* Mn2V3O8 in C2/m: a learned potential, on a structure that the potential relaxed and DFT didn't equilibrium volume V0 from ML force field relaxation only (no DFT relaxation) 10.68 A^3/atom, MLFF formation energy E_form of the MLFF-optimised structure without DFT re-optimisation -2.394 eV atom⁻¹, MLIP energy above competing phases (MLIP-relaxed structure, no DFT relaxation) 16 meV/atom
* CoMn2Sb2 in Ibam, #72: a learned potential, on a structure that the potential relaxed and DFT didn't equilibrium volume V0 from ML force field relaxation only (no DFT relaxation) 18.61 A^3/atom, MLFF formation energy E_form of the MLFF-optimised structure without DFT re-optimisation -0.137 eV atom⁻¹, MLIP energy above competing phases (MLIP-relaxed structure, no DFT relaxation) 62 meV/atom